Calculated properties

* Ni5SrSb3 (space group No. 63): r²SCAN Drude plasma frequency 2.77 eV, √⟨v_F²⟩ 3.20 ×10⁵ m/s, ρ·λ 21.6 ×10⁻¹⁶ Ω m², plasma frequency along the direction where it is lowest 2.22 eV, maximum Drude plasma frequency 3.16 eV, resistivity scaling figure of merit ρλ for the best axis 17.1 ×10⁻¹⁶ Ω m²
* CrMgCs2Br6 (space group No. 12): r²SCAN+U+rVV10 Js 0.15 T
* Pt2FrTe3 (space group No. 166): r²SCAN+rVV10 volume 33 Å3/atom
* In5AtBr4 (space group No. 12): HSE06 calculated band gap Eg 1.1 eV
* Cr2O5 (space group P-1): HSE06 calculated band gap Eg 2.4 eV
* PdCoY2O6 (space group No. 14): r²SCAN+U max. atomic-sphere spin moment ms 2.52 μB, stabilization energy of the best altermagnetic state over the best competing magnetic state -3.1 meV per magnetic atom
* VAl2MgO6 (space group No. 1): r²SCAN+U Curie temperature TC 5.8 K, T_ord (mean field) 7.6 K, Curie–Weiss θ 7.6 K, magnon bandwidth 6.4 meV, spin-wave exchange stiffness D 16 meV Å², magnetic exchange stiffness (Aex) 0.07 pJ/m
* CuTlNaCl6 (space group No. 5): r²SCAN+U+rVV10 average volume of sodium atoms by Bader partitioning 9.5 Å3, average volume of thallium atoms by Bader partitioning 17.7 Å3, average volume of copper atoms by Bader partitioning 10.6 Å3, average volume of chlorine atoms by Bader partitioning 29.9 Å3